DFT results

Crystal, Theory, Remark, ρ (insulator) [g/cm3], ε_∞ of the gate dielectric
a-Hf₀.₉Ti₀.₁O₂ gate dielectric on 4H-SiC, DFT-r2SCAN, a learned potential made the glass, 8.658, 4.245
a-Ti₀.₆Zr₀.₄O₁.₂₂N₀.₅₂ gate dielectric on 4H-SiC, DFT-r2SCAN, a learned potential made the glass, 4.483, 6.187